DFT results

Q: What does GGA-PBEsol give for As on the Si site at the (114)[1-10] symmetric tilt grain boundary in C11b MoSi2 (one solute per 0.81 nm² of boundary area) (remark: not checked against measurements)?
A: The segregation energy from a substitutional site in bulk MoSi2 (negative if bound) (most stable site) is -0.52 eV.